First-principles data

formula & space group & case & theory & remark & result \\
\hline
ZrTiO4 & I41md & (110) surface, 7.1 Å film & DFT (LDA) & - & ionisation energy 7.75 eV \\
Ru$_2$NiAgAl$_6$ intermetallic & No. 38 & neutral missing Ru atom (next to 9 Al, 1 Ni and 4 Ru), 30 atoms per supercell, pure elements as reference & WC & doubtful: it includes the strain energy of another functional's geometry & E$_{form}$ 2.07 eV \\
MAX-phase Ta$_2$GaC & - & O-for-C substitution, sublattice concentration 1/8 & DFT-PBEsol & - & substitutional energy -0.42 eV \\
Zn$_2$AlIn$_3$Si$_2$N$_8$ & No. 5 & - & SG4 & - & energy relative to the composition-weighted average of ZnAl$_2$SiN$_4$ and ZnIn$_2$SiN$_4$ in their I$\bar{4}$2m forms 12.38 meV/atom \\
Cs2TcCl4I2 & I4/mmm & neutral Tc vacancy, 36-atom cell, from the pure elements & DFT (r2SCAN) & - & E$_{form}$ 3.78 eV \\
ordered Hg$_{0.75}$Zn$_{0.25}$Te & No. 121 & - & DFT (r2SCAN) & - & cell volume per atom 33.6 A^3/atom \\
β-PbO2 & P42/mnm & (100) surface, 7.5 Å film & DFT-PBEsol & - & surface energy 0.83 J/m2 \\
NbRu$_5$Al$_4$ intermetallic & No. 123 & - & DFT-PBEsol & - & E$_f$ -0.60 eV/atom \\
ZrTiAg intermetallic & No. 129 & (1 1 0) surface, thickness t = 9.8 Å & hybrid DFT (HSE06) & - & computed band-gap energy 0.00 eV \\
GaSn$_2$Sb (gallium tin antimonide) & No. 122 & (1 1 0) surface, thickness t = 11.2 Å & DFT (r2SCAN) & - & computed band-gap energy 0.00 eV \\
Mg2AgAlS4 & I-42m & (100) surface, 14.2 Å film & HSE12s & - & computed lowest direct bandgap 2.663 eV \\
Ta$_3$AlC (tantalum aluminum carbide) & No. 63 & - & SG4 & - & mean density of states in a window of roughly ±0.4 eV centred on E$_F$ 0.383 states/eV per atom \\